Computed values

We ran sX-LDA on CsTe (Pbam) and found that its calculated E_gap is 1.39 eV.

When Ag2ZnSiTe4 (Fmm2) is calculated with PBEsol (remark: doubtful: the gap is so narrow that the bands may be crossed or inverted), the calculated E_gap is 0.07 eV.

We ran HSE06 on chalcopyrite ZnGeAs2 (I-42d) and found that its calculated E_gap is 1.02 eV. Experiment gives ZnGeAs2 (I-42d) a band gap of 1.15 eV (chalcopyrite, 300 K).

We ran mBEEF on the (110) surface of Zn3Al (P4/mmm) (d_slab = 9.8 Å) and found that its calculated E_gap is 0.00 eV.